Calculated properties

- monoclinic HfO2 (P21/c), C on O's site next to Mg on Hf's site, charge 0, spin 1, on the O site with 3 Hf at a mean 2.08 Å, about C1 symmetry, nucleus: Hf with 6 O at 2.09 to 2.18 Å and 1 C at 2.34 Å, 2.34 Å from the atom with the most spin: PBEsol on HSE06 geometries (remark: the ground state is unsure; the isotropic part lacks core polarization) Hf-177 isotropic HFCC 49.6 MHz, dipolar ¹⁷⁷Hf hyperfine coupling constant T (A∥ = a_iso + 2T) 5.01 MHz